Calculated properties

PET-OMat-S (machine-learned potential) run on In₅P₃S₃ [Pmm2] finished: shear modulus (VRH average) = 18.14 GPa, Hill-averaged Young's modulus = 46.32 GPa, νH = 0.277, longitudinal wave velocity of the polycrystalline aggregate = 3.756 km s⁻¹, transverse elastic wave velocity in the polycrystal = 2.086 km s⁻¹, ΘD (elastic) = 228.8 K
r2SCAN meta-GGA run on ordered Cd₀.₂₅Hg₀.₇₅S [P-43m] finished: formation enthalpy = -0.4 eV atom⁻¹
r2SCAN meta-GGA run on ordered AuGaTe₁.₅Se₀.₅ [C2], -1.2% isotropic strain within the (001) plane finished: d_max from Te to its first coordination shell = 2.729 Å, out-of-plane strain ε⊥ for the (001) orientation = 1.293 %
GGA-PBEsol run on YLa₂Ge [P4/mmm] (remark: without LO-TO splitting) finished: ω_max(Γ) = 170 cm-1
r²SCAN+D3(BJ) run on 1T-NbTe2 [P-3m1], +2.25% uniaxial strain along [11-20], other dimensions held finished: average distance from each atom to its closest neighbor = 2.797 Å, shortest bond length from Nb to its first coordination sphere = 2.797 Å, d_max from Nb to its first coordination shell = 2.809 Å
HSE06 hybrid DFT run on ordered Ba₀.₂Sr₀.₄Ca₀.₄O [C2/m] (remark: doubtful: it includes the strain energy of another functional's geometry) finished: excess enthalpy over a mechanical mixture of C2/m BaSr₄O₅ and C2/m BaCa₄O₅ = 14.20 meV/atom
PET-MAD-S 1.6 (machine-learned potential) run on Au3Cu [Pm-3m], -2% biaxial strain in the (110) plane (remark: without LO-TO splitting) finished: ω_max(Γ) = 163 cm-1
r2SCAN meta-GGA run on InPO₄ [I-4] finished: ΔE (vs. I41/amd phase) = 83.25 meV/atom